crystal; space group; system; theory; remark; result
YLaCN₂O₂; No. 156; -; DFT (PBEsol); -; "mean long-wavelength refractive index 2.060; Δn (ne − no) 0.322"
Al₂STe₂; No. 109; -; MACE-MPA-0 (machine-learned potential); -; minimum optical phonon frequency ω_min at the Γ point (imaginary modes negative) 47.25 cm⁻¹
Na2KPO4; I-42m; -; r2SCAN+D3(BJ)-ATM; -; electron effective mass 0.50 m_e
beta-Ge3N4; P63/m; -; r2SCANh; -; calculated minimum vertical band gap 3.590 eV
BaSrI2Br2; Pmn21; -; DFT (r2SCAN); -; "crystallographic density Dx 4.916 g/cm3; mean NN distance 3.330 angstrom; unit-cell parameter a 4.994 angstrom; cell parameter along the b axis 8.648 angstrom; c 9.989 angstrom; Ba–neighbour distance averaged over the 9 closest atoms 3.501 angstrom"
Lu₂Se₃; No. 167; -; AM05; -; formation energy -1.74 eV/atom
Ga₃ZnSr₂; No. 25; -; hybrid DFT (HSE06); -; near-Fermi-level density of states (DOS, window half-width ≈ 0.2 eV) 0.435 states/eV per atom
ScZrSiGeAs2; Pmm2; -; DFT (r2SCAN); -; calculated band gap 0.00 eV
CuAg₂Pt₃; No. 164; uniaxial strain ε = +2% along [112̄0]; EAM (force field); without LO-TO splitting; highest optical phonon frequency at Γ 234 cm⁻¹
Mg₄BeS₄Te; No. 160; -; r2SCAN+D4; -; calculated minimum vertical band gap 1.701 eV
KRbI₂O₆; No. 6; -; DFT (r2SCAN); -; calculated band gap 2.98 eV
Hg₂Mg₂SSe₃; No. 156; biaxial ε∥ = -3%, (101̄0) plane; PET-OMAD-S (machine-learned potential); -; volume 25.9 Å³ per atom